crystal  symmetry  method  formation energy per atom [eV/atom]
Cr2Ga3Si  No. 99  r²SCAN  -0.05
ZrWO5  No. 129  r²SCAN+rVV10  -2.80
Co4ZnGa3  Im-3m  r²SCAN  -0.14
HfTe  No. 109  r²SCAN  -0.74
LiV2S4  F-43m  r²SCAN+rVV10  -1.20
Zn2CoMnO4  No. 6  r²SCAN+U  -1.64
Cd2TaN3  No. 36  r²SCANh  -0.44
Nb2SiO5  No. 12  r²SCAN  -2.70